DFT results

With PBE+rVV10L, we obtain for N on a lattice site (NC) in orthorhombic carbon in Fmmm, orthorhombic (sublattice concentration 1/48) (remark: doubtful: it includes the strain energy of another functional's geometry) a substitution energy of 0.62 eV.
With DFT-PBE, we obtain for a Sb substitutional on Ge (SbGe) (next to 4 Si) in trigonal ordered Si<sub>0.5</sub>Ge<sub>0.5</sub> in P3m1, trigonal (sublattice concentration 1/16) a substitution energy of 0.87 eV.
Calculations on Ge substituting for Fe in TiFeO3 in R3c (1 in 8) with DFT-PBE yield a substitution energy of 0.89 eV.
Calculations on a Nb substitutional on Mo (NbMo) in hexagonal ordered W<sub>0.5</sub>Mo<sub>0.5</sub>SSe in P-6m2, hexagonal (sublattice concentration 1/4) with PBE+D3(BJ) yield a substitution energy of -0.81 eV.
With PET-MAD-S 1.6 (machine-learned potential), we obtain for Cd substituting for Al (site 1 of 4) in GaAl4P5 in Cm (1 in 12) a substitution energy of 1.77 eV.
Calculations on a Si substitutional on Al (SiAl) (site 2 of 3) in triclinic Na<sub>7</sub>Al<sub>3</sub>O<sub>8</sub> in P-1, triclinic (sublattice concentration 1/6) with DFT-r2SCAN yield a substitution energy of 1.58 eV.
With SevenNet-0 (machine-learned potential), we obtain for a Se substitutional on N (SeN) (site 2 of 6) in monoclinic AlB<sub>5</sub>N<sub>6</sub> in Cm, monoclinic (sublattice concentration 1/18) (remark: doubtful: it includes the strain energy of another functional's geometry) a substitution energy of 3.97 eV.
Calculations on a F substitutional on O (FO) in rutile titanium(IV) oxide in P4<sub>2</sub>/mnm, tetragonal (sublattice concentration 1/16) with DFT-PBEsol yield a substitution energy of -0.45 eV.
With PBE+rVV10L, we obtain for a substitutional Se impurity at the As site (Se_As) in tetragonal Y₂AsBr₃ in No. 123 (1 in 4) (remark: doubtful: it includes the strain energy of another functional's geometry) a substitution energy of -1.76 eV.
Calculations on a Ge substitutional on Si (GeSi) in tetragonal NaAlSi in P4/nmm, tetragonal (sublattice concentration 1/8) with DFT (LDA) yield a substitution energy of -0.35 eV.
Calculations on a Si substitutional on Ga (SiGa) in orthorhombic ordered In<sub>0.625</sub>Ga<sub>0.25</sub>Al<sub>0.125</sub>Sb in Amm2, orthorhombic (sublattice concentration 1/4) with PBE+D3 (remark: doubtful: it includes the strain energy of another functional's geometry) yield a substitution energy of 1.11 eV.
With PW91, we obtain for a Cl substitutional on Se (ClSe) (site 1 of 3) in rhombohedral ordered MgS<sub>0.25</sub>Se<sub>0.75</sub> in R3m, rhombohedral (sublattice concentration 1/12) (remark: doubtful: it includes the strain energy of another functional's geometry) a substitution energy of 1.30 eV.
With r²SCAN+D3(BJ), we obtain for Bi substituting for Te (site 1 of 4) in ZrGeTe4 in Cmc21 (1 in 24) (remark: doubtful) a substitution energy of 0.96 eV.
With DFT-r2SCAN, we obtain for a Nb substitutional on Hf (NbHf) in trigonal Ti<sub>2</sub>HfCN<sub>2</sub> in P3m1, trigonal (sublattice concentration 1/4) a substitution energy of 1.15 eV.
Calculations on Ga substituting for Pt in orthorhombic PtSi in Pnma (1 in 16) with DFT-PBEsol (remark: doubtful: it includes the strain energy of another functional's geometry) yield a substitution energy of 2.64 eV.
Calculations on a Zn substitutional on Al (ZnAl) (site 4 of 5) in monoclinic LiCuAl<sub>10</sub>O<sub>16</sub> in P2/m, monoclinic (sublattice concentration 1/10) with SevenNet-0 (machine-learned potential) yield a substitution energy of 3.18 eV.